LDA run on L10 TaIr, Nb_Ta, 6.25% Nb finished: electronic density of states near the Fermi level (within about 0.4 eV) = 0.756 states/eV per atom
r²SCAN+rVV10 run on 2H-WTe2 (P63/mmc) finished: elastic modulus C44 = 19.15 GPa, Poisson's ratio from the Hill-averaged bulk and shear moduli = 0.182
HISS run on LaAu4 (I4/mmm), (001) surface plane, 4.8 Å film (remark: doubtful) finished: electronic density of states near the Fermi level (within about 0.2 eV) = 0.373 states/eV per atom
PBEsol run on Cd2Sn2Se3Te (P4mm) finished: calculated VBM–CBM gap = 0.00 eV
r2SCAN run on Cu2ZnSnS4 (I-42m), Bi_S, 1 in 16 finished: unit cell dimension a = 5.435 Å, length of lattice vector c = 11.03 Å, mean dopant–neighbour distance over the 4 closest atoms = 2.670 Å, relative change in volume per atom = 2.728 %
SCAN+rVV10 run on Ti2ZnN MAX phase, Sb_Zn, 1 in 8 finished: electronic density of states near the Fermi level (within about 0.4 eV) = 0.440 states/eV per atom
r²SCANh run on Li2CuAsS4 (I-42m), Cl substituting for S, 1 in 20 finished: calculated maximum bandgap in the neighbourhood of the Fermi energy = 0.846 eV, calculated E_LUMO − E_HOMO = 0.846 eV, total spin moment ms of the cell = 1 μB, largest single-site spin moment (m_max) = 0.163 μB
HSE06 run on Mg14ZnGa (P-6m2), V_Mg× (next to 12 Mg), 48-atom cell, from the pure elements (remark: doubtful: it includes the strain energy of another functional's geometry) finished: ΔEf = 0.61 eV